Computed values

SiClOH(a) → OH(a) + SiCl(a) on the (110) face of CsCl-prototype RuSi terminated by both Ru and Si
functional: rev-vdW-DF2
O-Si separation at the saddle point for the dissociating bond: 2.25 Å
ν<sub>imag</sub> of the transition state (magnitude, slab frozen): 196 cm-1
net charge on the adsorbate at the saddle point (Bader partitioning): -0.21 e
ZPE(TS) − ZPE(reactant state): -0.02 eV

the reaction SiIOC(CH3)(CHC(CH3)(O))* → acac* + SiI* on Ni/Si-terminated NiSi(111), acac: acetylacetonate
functional: rev-vdW-DF2
remark: the barrier may be too low, as DFT didn't follow the whole path
O-Si separation at the saddle point for the dissociating bond: 2.49 Å
ν<sub>imag</sub> of the transition state (magnitude, slab frozen): 32 cm-1
net charge on the adsorbate at the saddle point (Bader partitioning): -1.93 e
ZPE(TS) − ZPE(reactant state): -0.02 eV

the reaction SiH2OCH(CH3)2* → CH3CH(CH3)O* + SiH2* on Si-terminated C49-TiSi2(021) (axes a < c < b)
functional: rev-vdW-DF2
O-Si separation at the saddle point for the dissociating bond: 2.25 Å
ν<sub>imag</sub> of the transition state (magnitude, slab frozen): 89 cm-1
net charge on the adsorbate at the saddle point (Bader partitioning): -0.89 e
ZPE(TS) − ZPE(reactant state): -0.03 eV

elementary step SiH<sub>2</sub>OC(CH<sub>3</sub>)(CHC(CH<sub>3</sub>)(O))(ads) → acac(ads) + SiH<sub>2</sub>(ads) on the Co(0001) surface, acac: acetylacetonate
functional: rev-vdW-DF2
remark: the saddle has no imaginary mode on a rigid slab; the barrier may be far too high, as the path may not begin at the reactant's lowest pose
O-Si separation at the saddle point for the dissociating bond: 2.41 Å
net charge on the adsorbate at the saddle point (Bader partitioning): -0.88 e
ZPE(TS) − ZPE(reactant state): 0.00 eV

formation of SiH<sub>2</sub>* and dmap* from SiH<sub>2</sub>OCH(CH<sub>2</sub>N(CH<sub>3</sub>)<sub>2</sub>)(CH<sub>3</sub>)* on the Si-terminated (111) facet of NiSi<sub>2</sub>, dmap: 1-dimethylamino-2-propoxide
functional: rev-vdW-DF2
O-Si separation at the saddle point for the dissociating bond: 2.14 Å
ν<sub>imag</sub> of the transition state (magnitude, slab frozen): 42 cm-1
net charge on the adsorbate at the saddle point (Bader partitioning): -0.34 e
ZPE(TS) − ZPE(reactant state): -0.08 eV

elementary step SiHOC(CH<sub>3</sub>)(CHC(CH<sub>3</sub>)(O))(ads) → acac(ads) + SiH(ads) on the Ni(111) surface, acac: acetylacetonate
functional: rev-vdW-DF2
O-Si separation at the saddle point for the dissociating bond: 2.38 Å
ν<sub>imag</sub> of the transition state (magnitude, slab frozen): 123 cm-1
net charge on the adsorbate at the saddle point (Bader partitioning): -0.21 e
ZPE(TS) − ZPE(reactant state): -0.02 eV

dissociation of SiOC(CF<sub>3</sub>)(CHC(CF<sub>3</sub>)(O))* into hfac* and Si* on Rh(211), hfac: hexafluoroacetylacetonate
functional: rev-vdW-DF2
remark: the barrier may be too low, as DFT didn't follow the whole path
O-Si separation at the saddle point for the dissociating bond: 2.16 Å
ν<sub>imag</sub> of the transition state (magnitude, slab frozen): 16 cm-1
net charge on the adsorbate at the saddle point (Bader partitioning): -0.36 e
ZPE(TS) − ZPE(reactant state): -0.04 eV

SiClOH(ads) → OH(ads) + SiCl(ads) on hexagonal MoSi<sub>2</sub>(10-11) (Si termination)
functional: rev-vdW-DF2
O-Si separation at the saddle point for the dissociating bond: 2.26 Å
ν<sub>imag</sub> of the transition state (magnitude, slab frozen): 150 cm-1
net charge on the adsorbate at the saddle point (Bader partitioning): -0.69 e
ZPE(TS) − ZPE(reactant state): -0.02 eV

dissociation of adsorbed OSiO into SiO* and O* on Al-terminated θ-CuAl<sub>2</sub>(001)
functional: rev-vdW-DF2
O-Si separation at the saddle point for the dissociating bond: 2.60 Å
ν<sub>imag</sub> of the transition state (magnitude, slab frozen): 38 cm-1
net charge on the adsorbate at the saddle point (Bader partitioning): -2.48 e
ZPE(TS) − ZPE(reactant state): -0.03 eV

dissociation of adsorbed SiO into adsorbed O and adsorbed Si on the Si-terminated CoSi<sub>2</sub>(111) surface
functional: rev-vdW-DF2
O-Si separation at the saddle point for the dissociating bond: 2.51 Å
ν<sub>imag</sub> of the transition state (magnitude, slab frozen): 152 cm-1
net charge on the adsorbate at the saddle point (Bader partitioning): -0.95 e
ZPE(TS) − ZPE(reactant state): -0.03 eV

surface reaction SiH<sub>2</sub>OC(CF<sub>3</sub>)(CHC(CF<sub>3</sub>)(O))(ads) → hfac(ads) + SiH<sub>2</sub>(ads) on Ir(211), hfac: hexafluoroacetylacetonate
functional: rev-vdW-DF2
O-Si separation at the saddle point for the dissociating bond: 2.74 Å
ν<sub>imag</sub> of the transition state (magnitude, slab frozen): 131 cm-1
net charge on the adsorbate at the saddle point (Bader partitioning): -0.15 e
ZPE(TS) − ZPE(reactant state): -0.06 eV

elementary step *SiHOC(CH<sub>3</sub>)(CHC(CH<sub>3</sub>)(O)) → *acac + *SiH over PtSi(011) (Si-terminated, cell with b < a < c), acac: acetylacetonate
functional: rev-vdW-DF2
remark: a much lower path may exist
O-Si separation at the saddle point for the dissociating bond: 2.40 Å
ν<sub>imag</sub> of the transition state (magnitude, slab frozen): 78 cm-1
net charge on the adsorbate at the saddle point (Bader partitioning): -0.37 e
ZPE(TS) − ZPE(reactant state): -0.10 eV